Relaxed structures from a DFT study of Cd on Zn's site at the Te core of the 30° Shockley partial in ZnTe (F-43m)

They can include metastable forms and reference structures, such as a clean host or a free molecule. Learned potentials proposed many of the starting structures, and made any amorphous part.

The defect in the dipole's cell (CdTe288Zn287, charge +1, net moment 1 μB), relaxed in r2SCAN:
576
Lattice="23.1802 -21.2111 1.0321 21.8721 21.2111 -1.1864 0 0 17.2967" pbc="T T T"
Zn 14.39 10.993 -0.463
Zn 29.391 11.071 -0.516
Te 29.394 13.698 -0.473
Te 16.926 6.587 -0.403
Zn 19.423 7.473 -0.357
Zn 26.924 7.529 -0.407
Te 19.412 10.126 -0.385
Te 26.908 10.164 -0.424
Zn 21.909 11.018 -0.376
Te 14.419 13.661 -0.449
Zn 16.934 14.53 -0.367
Zn 24.427 14.569 -0.375
Zn 24.511 3.981 -0.266
Te 24.449 6.621 -0.349
Te 21.929 13.667 -0.349
Te 24.476 17.215 -0.299
Zn 19.512 18.086 -0.259
Te 27.247 -0.446 -0.051
Zn 22.23 0.439 -0.058
Zn 29.676 0.511 -0.068
Te 19.765 -0.454 -0.026
Zn 14.799 0.376 0
Te 24.948 -3.971 0.127
Zn 19.91 -3.096 0.132
Te 17.438 -3.987 0.215
Zn 27.437 -3.096 0.152
Te 32.587 -3.91 0.276
Te 15.015 -7.524 0.417
Zn 32.568 -6.604 0.364
Zn 12.514 -3.131 0.427
Zn 10.02 -6.636 0.61
Zn 35.127 -3.141 0.649
Te 10.019 -4.014 0.695
Te 40.172 -4.022 0.745
Zn 5.106 -3.087 0.831
Te 35.364 -0.453 0.947
Te 42.825 -0.467 0.909
Te 5.231 -0.432 0.961
Cd 10.328 0.434 1.002
Zn 40.364 0.444 0.962
Zn 2.764 0.462 1.035
Te 40.551 3.086 1.182
Zn 5.494 3.997 1.251
Zn 35.69 4.097 1.335
Te 10.591 3.213 1.393
Te 35.677 6.705 1.413
Zn 8.083 7.512 1.425
Zn 33.175 0.734 1.547
Te 33.181 3.291 1.6
Te 13.141 6.582 1.643
Zn 30.653 7.589 1.617
Te 30.652 10.208 1.632
Zn 13.168 3.907 1.656
Zn 15.649 7.456 1.744
Te 15.65 10.119 1.712
Zn 25.653 11.04 1.745
Zn 28.156 14.579 1.707
Zn 28.225 4.024 1.823
Te 20.694 6.603 1.816
Te 28.191 6.654 1.75
Zn 23.181 7.497 1.81
Te 23.163 10.141 1.785
Zn 18.154 10.998 1.773
Te 18.181 13.655 1.796
Te 25.663 13.681 1.777
Zn 20.686 14.546 1.819
Te 18.275 3.063 1.867
Te 25.781 3.091 1.905
Zn 20.759 3.954 1.899
Te 20.742 17.197 1.894
Zn 23.248 18.107 1.877
Te 23.515 -0.451 2.111
Te 30.974 -0.436 2.121
Zn 18.482 0.423 2.125
Zn 25.974 0.455 2.089
Te 16.021 -0.476 2.209
Te 26.147 -18.098 2.268
Zn 21.181 -17.213 2.308
Te 21.187 -3.981 2.295
Te 28.739 -3.957 2.337
Zn 23.667 -3.096 2.273
Te 21.25 -14.57 2.39
Te 28.744 -14.559 2.378
Zn 23.752 -13.676 2.363
Te 23.777 -11.027 2.394
Zn 18.791 -10.147 2.445
Zn 26.278 -10.146 2.402
Te 18.763 -7.511 2.433
Te 26.274 -7.491 2.378
Zn 21.249 -6.624 2.374
Zn 28.775 -6.623 2.422
Zn 16.174 -3.114 2.38
Zn 31.247 -3.113 2.387
Zn 16.312 -13.663 2.486
Te 16.3 -11.039 2.533
Te 31.292 -11.032 2.477
Zn 33.807 -10.179 2.592
Te 33.826 -7.499 2.551
Zn 13.758 -6.632 2.592
Te 13.709 -4.006 2.606
Zn 11.282 -10.143 2.695
Zn 36.348 -6.671 2.739
Te 11.268 -7.521 2.752
Te 36.399 -3.999 2.814
Zn 8.819 -3.142 2.909
Zn 38.936 -3.135 2.911
Te 6.31 -3.996 2.98
Te 39.094 -0.472 3.106
Zn 36.667 0.502 3.132
Zn 44.083 0.45 3.08
Te 8.876 -0.502 3.188
Te 1.498 -0.447 3.181
Zn 6.454 0.47 3.155
Te 6.739 3.115 3.417
Zn 39.354 4.004 3.358
Te 36.848 3.121 3.469
Zn 9.277 4 3.538
Te 9.325 6.654 3.615
Zn 34.427 7.575 3.597
Te 11.879 10.135 3.744
Zn 31.885 4.131 3.781
Te 31.922 6.734 3.762
Zn 11.863 7.458 3.783
Zn 29.389 11.064 3.81
Te 14.463 3.019 3.889
Te 16.919 6.577 3.924
Zn 26.924 7.527 3.917
Te 19.409 10.121 3.94
Te 26.906 10.161 3.9
Zn 14.391 10.996 3.864
Zn 21.906 11.015 3.95
Te 14.419 13.662 3.877
Te 29.39 13.69 3.856
Te 29.489 3.127 3.991
Zn 16.966 3.916 4
Te 24.449 6.621 3.975
Zn 19.418 7.467 3.97
Te 21.926 13.665 3.976
Zn 16.934 14.531 3.958
Zn 24.424 14.566 3.95
Te 24.47 17.212 4.027
Te 22.046 3.078 4.076
Zn 24.514 3.981 4.057
Zn 19.51 18.087 4.065
Te 19.792 -0.463 4.279
Te 27.247 -0.447 4.272
Zn 22.25 0.439 4.255
Zn 29.676 0.51 4.255
Zn 24.911 -17.207 4.436
Te 24.949 -3.972 4.448
Zn 14.739 0.4 4.354
Te 22.4 -18.113 4.459
Te 24.99 -14.558 4.519
Zn 27.501 -13.675 4.54
Te 22.511 -7.503 4.537
Zn 25.004 -6.623 4.531
Te 17.451 -4.003 4.531
Zn 19.921 -3.104 4.45
Zn 27.438 -3.097 4.475
Te 17.525 -14.574 4.631
Zn 20.022 -13.678 4.562
Te 20.032 -11.037 4.598
Te 27.534 -11.017 4.569
Zn 22.527 -10.149 4.558
Zn 30.043 -10.145 4.63
Te 30.057 -7.476 4.599
Zn 17.507 -6.639 4.601
Te 32.587 -3.909 4.6
Zn 15.047 -10.173 4.704
Te 15.029 -7.551 4.715
Zn 32.568 -6.603 4.69
Te 12.54 -11.018 4.837
Zn 12.499 -3.19 4.833
Zn 10.021 -6.674 4.947
Te 10.016 -4.055 5.046
Zn 35.126 -3.141 4.973
Te 40.172 -4.021 5.069
Zn 5.097 -3.088 5.163
Te 12.493 -0.622 5.198
Te 42.825 -0.466 5.229
Te 35.364 -0.452 5.27
Te 5.185 -0.433 5.295
Zn 40.363 0.444 5.284
Zn 10.13 0.451 5.327
Zn 2.727 0.469 5.361
Te 40.55 3.086 5.505
Zn 5.486 3.999 5.582
Te 10.544 3.069 5.693
Zn 35.69 4.095 5.658
Te 35.677 6.702 5.736
Zn 8.075 7.522 5.772
Zn 33.175 0.733 5.869
Te 33.181 3.29 5.924
Zn 30.652 7.581 5.941
Zn 13.123 3.851 5.989
Te 13.118 6.538 5.969
Te 15.64 10.101 6.036
Te 30.649 10.199 5.957
Zn 28.156 14.584 6.034
Zn 28.225 4.021 6.148
Te 20.697 6.604 6.14
Te 28.19 6.651 6.074
Zn 15.629 7.432 6.068
Zn 23.184 7.498 6.135
Te 23.164 10.142 6.11
Zn 18.145 10.988 6.097
Zn 25.654 11.042 6.07
Te 18.176 13.647 6.12
Te 25.663 13.683 6.102
Zn 20.68 14.541 6.143
Te 18.286 3.058 6.189
Te 25.781 3.09 6.229
Zn 20.766 3.958 6.221
Te 20.736 17.193 6.218
Zn 23.242 18.105 6.202
Te 23.518 -0.451 6.435
Te 30.974 -0.436 6.444
Zn 18.561 0.42 6.44
Zn 25.975 0.454 6.413
Te 16.123 -0.491 6.503
Te 26.138 -18.095 6.595
Zn 21.18 -17.213 6.632
Te 21.193 -3.983 6.618
Zn 23.671 -3.096 6.596
Te 21.249 -14.57 6.714
Te 28.739 -14.557 6.706
Zn 23.751 -13.676 6.687
Te 23.776 -11.027 6.718
Zn 26.277 -10.146 6.727
Te 26.274 -7.491 6.702
Zn 21.252 -6.627 6.697
Zn 28.774 -6.623 6.747
Te 28.739 -3.958 6.661
Zn 16.199 -3.132 6.702
Zn 31.247 -3.113 6.711
Zn 16.313 -13.666 6.808
Te 31.289 -11.026 6.81
Zn 18.791 -10.152 6.768
Te 18.767 -7.516 6.757
Te 16.3 -11.044 6.853
Zn 33.805 -10.179 6.921
Te 33.825 -7.499 6.877
Zn 13.794 -6.739 6.914
Te 13.776 -4.136 6.928
Zn 11.281 -10.163 7.024
Te 11.278 -7.546 7.083
Zn 36.347 -6.671 7.065
Te 36.398 -3.999 7.139
Zn 8.815 -3.102 7.232
Zn 38.935 -3.135 7.235
Te 6.314 -3.99 7.304
Te 8.848 -0.454 7.433
Te 39.093 -0.472 7.43
Zn 44.07 0.451 7.407
Te 1.481 -0.449 7.509
Zn 6.413 0.472 7.477
Zn 36.666 0.502 7.456
Te 6.726 3.112 7.747
Zn 39.354 4.003 7.682
Te 36.846 3.12 7.793
Zn 9.285 3.945 7.854
Te 9.328 6.611 7.935
Zn 34.428 7.567 7.923
Zn 31.886 4.128 8.106
Te 31.923 6.73 8.087
Zn 11.858 7.44 8.109
Te 11.876 10.12 8.067
Zn 29.39 11.065 8.134
Te 14.478 3.006 8.209
Te 16.919 6.576 8.246
Zn 26.925 7.528 8.241
Te 26.907 10.162 8.224
Zn 14.386 10.987 8.188
Te 14.417 13.655 8.2
Te 29.392 13.691 8.178
Te 29.489 3.126 8.316
Zn 16.975 3.919 8.319
Te 24.451 6.622 8.299
Zn 19.418 7.467 8.293
Te 19.408 10.12 8.264
Zn 21.905 11.014 8.274
Te 21.924 13.663 8.3
Zn 16.93 14.527 8.282
Zn 24.421 14.564 8.275
Te 22.05 3.08 8.4
Zn 24.517 3.982 8.381
Te 24.466 17.21 8.35
Zn 19.506 18.085 8.389
Te 19.813 -0.463 8.616
Te 27.248 -0.446 8.596
Zn 14.853 0.392 8.641
Zn 22.267 0.442 8.587
Zn 29.677 0.509 8.58
Te 22.394 -18.112 8.785
Zn 24.904 -17.205 8.765
Te 24.985 -14.556 8.846
Te 24.949 -3.972 8.773
Zn 19.934 -3.106 8.777
Zn 27.438 -3.096 8.799
Te 12.472 -0.658 8.812
Zn 20.021 -13.679 8.887
Zn 27.496 -13.675 8.868
Te 20.031 -11.038 8.923
Te 27.531 -11.017 8.895
Zn 22.526 -10.149 8.882
Te 22.511 -7.503 8.862
Te 30.055 -7.474 8.927
Zn 17.515 -6.644 8.928
Zn 25.003 -6.623 8.855
Te 17.468 -4.008 8.859
Te 32.586 -3.909 8.926
Te 17.524 -14.576 8.956
Zn 15.056 -10.199 9.04
Zn 30.04 -10.143 8.962
Zn 32.566 -6.603 9.016
Te 15.049 -7.583 9.059
Zn 12.529 -3.245 9.099
Te 12.544 -11.028 9.164
Zn 10.021 -6.664 9.264
Zn 35.126 -3.141 9.298
Te 10.021 -4.042 9.355
Te 40.168 -4.025 9.393
Zn 5.093 -3.092 9.486
Te 35.365 -0.453 9.596
Te 42.816 -0.468 9.556
Te 5.169 -0.439 9.617
Zn 10.187 0.411 9.606
Zn 40.357 0.445 9.61
Zn 2.716 0.469 9.685
Te 40.546 3.087 9.831
Zn 5.484 3.998 9.913
Te 10.575 3.035 10.013
Zn 35.69 4.093 9.985
Te 35.677 6.7 10.063
Zn 8.083 7.497 10.092
Zn 33.175 0.732 10.195
Te 33.18 3.289 10.25
Zn 13.148 3.834 10.321
Te 13.123 6.526 10.291
Zn 30.653 7.584 10.265
Te 30.652 10.202 10.28
Te 28.191 6.653 10.398
Zn 15.629 7.429 10.393
Te 15.64 10.098 10.359
Te 23.164 10.142 10.434
Zn 18.144 10.987 10.421
Zn 25.653 11.042 10.394
Te 18.174 13.646 10.444
Te 25.664 13.682 10.425
Zn 28.157 14.585 10.357
Te 18.285 3.061 10.511
Zn 20.766 3.957 10.544
Zn 28.227 4.023 10.472
Te 20.697 6.604 10.463
Zn 23.183 7.498 10.458
Zn 20.678 14.54 10.467
Te 20.733 17.192 10.542
Zn 23.239 18.103 10.526
Te 25.783 3.092 10.554
Zn 25.983 0.456 10.741
Te 16.094 -0.483 10.831
Te 23.527 -0.451 10.765
Te 30.973 -0.435 10.771
Zn 18.537 0.421 10.753
Te 26.135 -18.096 10.92
Te 21.197 -3.984 10.948
Zn 23.675 -3.096 10.923
Zn 21.176 -17.212 10.958
Te 21.246 -14.569 11.041
Te 28.738 -14.559 11.031
Zn 23.747 -13.674 11.013
Te 23.773 -11.025 11.044
Te 26.271 -7.489 11.028
Zn 21.255 -6.627 11.025
Te 28.736 -3.955 10.987
Zn 16.195 -3.126 11.01
Zn 31.245 -3.112 11.036
Zn 16.316 -13.676 11.138
Te 31.291 -11.044 11.131
Zn 18.793 -10.152 11.095
Zn 26.273 -10.144 11.053
Te 18.771 -7.517 11.087
Zn 28.771 -6.619 11.072
Te 16.307 -11.056 11.189
Zn 33.804 -10.187 11.243
Te 33.824 -7.505 11.2
Zn 13.791 -6.709 11.223
Te 13.768 -4.104 11.237
Zn 11.283 -10.157 11.344
Te 11.28 -7.538 11.399
Zn 36.346 -6.675 11.388
Te 36.398 -4.002 11.463
Zn 8.819 -3.091 11.546
Te 6.318 -3.992 11.623
Zn 38.935 -3.136 11.56
Te 8.867 -0.454 11.711
Zn 44.063 0.451 11.731
Te 1.472 -0.451 11.832
Te 39.095 -0.473 11.758
Zn 6.434 0.461 11.776
Zn 36.667 0.501 11.783
Zn 39.354 4.004 12.012
Te 6.736 3.104 12.067
Te 36.847 3.12 12.12
Zn 9.306 3.912 12.176
Zn 34.427 7.574 12.247
Te 9.336 6.589 12.255
Zn 31.885 4.131 12.431
Te 31.922 6.733 12.412
Zn 11.86 7.434 12.429
Te 11.877 10.116 12.389
Te 14.487 3.004 12.543
Te 26.908 10.163 12.548
Zn 14.386 10.986 12.511
Zn 29.391 11.069 12.456
Te 14.417 13.655 12.524
Te 29.396 13.694 12.5
Te 29.488 3.127 12.641
Zn 16.974 3.921 12.645
Te 16.922 6.579 12.57
Te 24.451 6.623 12.623
Zn 19.419 7.469 12.616
Zn 26.926 7.529 12.565
Te 19.409 10.122 12.587
Zn 21.906 11.015 12.597
Te 21.924 13.664 12.623
Zn 16.931 14.527 12.606
Zn 24.421 14.565 12.597
Te 22.049 3.081 12.724
Zn 24.516 3.983 12.705
Te 24.466 17.21 12.671
Zn 19.509 18.085 12.715
Te 12.419 -0.638 12.755
Te 19.805 -0.461 12.929
Te 27.246 -0.445 12.927
Zn 22.26 0.442 12.907
Zn 29.676 0.51 12.907
Zn 14.773 0.366 12.988
Te 22.393 -18.113 13.109
Zn 24.903 -17.205 13.089
Te 24.948 -3.97 13.103
Zn 19.926 -3.103 13.1
Zn 27.436 -3.095 13.126
Te 24.985 -14.557 13.169
Zn 20.02 -13.677 13.215
Zn 27.495 -13.674 13.192
Te 27.531 -11.017 13.217
Zn 22.525 -10.147 13.21
Te 22.51 -7.501 13.192
Te 30.055 -7.475 13.247
Zn 25.002 -6.622 13.183
Te 17.459 -4 13.179
Te 32.586 -3.91 13.248
Te 17.524 -14.575 13.29
Te 20.03 -11.036 13.254
Zn 30.04 -10.144 13.277
Zn 17.51 -6.636 13.25
Zn 32.566 -6.604 13.337
Zn 15.053 -10.188 13.361
Te 15.042 -7.57 13.372
Zn 12.518 -3.133 13.418
Te 12.541 -11.02 13.489
Zn 10.027 -6.654 13.581
Zn 35.126 -3.142 13.622
Te 10.031 -4.038 13.665
Te 40.17 -4.025 13.718
Zn 5.094 -3.091 13.802
Te 35.364 -0.453 13.921
Te 42.824 -0.468 13.887
Te 5.169 -0.438 13.919
Zn 10.319 0.365 13.923
Zn 40.363 0.442 13.937
Zn 2.719 0.468 14
Te 40.55 3.084 14.156
Zn 5.492 3.996 14.229
Te 10.591 3.019 14.348
Zn 35.691 4.097 14.309
Te 35.677 6.705 14.388
Zn 8.082 7.51 14.396
Zn 33.175 0.735 14.517
Te 33.181 3.292 14.574
Zn 13.146 3.844 14.641
Te 13.127 6.535 14.615
Zn 30.652 7.587 14.59
Te 30.65 10.205 14.604
Te 28.19 6.653 14.723
Zn 15.633 7.435 14.716
Te 15.643 10.103 14.683
Zn 18.147 10.99 14.745
Zn 25.653 11.04 14.718
Te 25.662 13.68 14.748
Zn 28.153 14.579 14.677
Te 18.286 3.065 14.837
Zn 28.224 4.023 14.797
Te 20.698 6.606 14.787
Zn 23.184 7.498 14.782
Te 23.164 10.142 14.757
Te 18.177 13.649 14.768
Zn 20.682 14.543 14.791
Zn 23.248 18.105 14.85
Te 25.78 3.092 14.879
Zn 20.765 3.959 14.869
Te 20.741 17.194 14.867
Te 16.096 -0.478 15.139
Te 23.509 -0.448 15.095
Te 30.975 -0.436 15.095
Zn 18.534 0.424 15.065
Zn 25.969 0.456 15.068
Te 26.14 -18.097 15.241
Zn 23.665 -3.093 15.249
Zn 21.179 -17.213 15.283
Zn 23.751 -13.676 15.338
Te 21.185 -3.977 15.276
Te 28.739 -3.956 15.311
Zn 16.182 -3.117 15.332
Te 21.249 -14.57 15.365
Te 28.74 -14.559 15.35
Te 23.776 -11.027 15.368
Te 31.291 -11.035 15.446
Zn 18.787 -10.143 15.422
Zn 26.276 -10.145 15.376
Te 18.76 -7.506 15.415
Te 26.273 -7.49 15.351
Zn 21.247 -6.621 15.352
Zn 28.774 -6.621 15.395
Zn 31.247 -3.113 15.36
Zn 16.311 -13.658 15.466
Te 16.297 -11.034 15.52
Te 33.825 -7.501 15.522
Zn 13.784 -6.692 15.532
Te 13.753 -4.089 15.534
Zn 33.806 -10.183 15.562
Zn 11.279 -10.146 15.669
Te 11.274 -7.527 15.725
Zn 36.347 -6.673 15.711
Te 36.398 -4 15.786
Zn 8.807 -3.115 15.842
Te 6.308 -3.999 15.943
Zn 38.935 -3.136 15.884
Te 8.855 -0.487 15.947
Te 39.093 -0.473 16.082
Zn 44.084 0.449 16.06
Zn 6.443 0.465 16.069
Zn 36.666 0.502 16.106
Te 1.498 -0.449 16.164
Zn 39.354 4.004 16.333
Te 6.745 3.107 16.386
Te 36.848 3.121 16.443
Zn 9.302 3.958 16.468
Te 9.332 6.627 16.564
Zn 34.428 7.579 16.571
Te 31.923 6.736 16.736
Zn 11.863 7.453 16.745
Te 11.879 10.131 16.711
Zn 31.885 4.133 16.755
Te 14.487 3.014 16.868
Te 12.489 -0.665 17.026
Te 29.489 3.128 16.964
Zn 16.971 3.929 16.967
Te 22.043 3.079 17.05
Te 22.4 -18.114 17.433
Zn 24.91 -17.208 17.411
Te 24.99 -14.559 17.493
Zn 20.022 -13.677 17.537
Zn 27.5 -13.675 17.513
Te 27.534 -11.018 17.541
Zn 22.527 -10.148 17.532
Te 22.511 -7.502 17.512
Zn 25.003 -6.622 17.505
Te 17.525 -14.575 17.608
Te 20.032 -11.036 17.573
Zn 30.043 -10.145 17.599
Te 30.057 -7.476 17.571
Zn 17.496 -6.624 17.58
Zn 15.042 -10.149 17.694
Te 12.54 -11.013 17.812
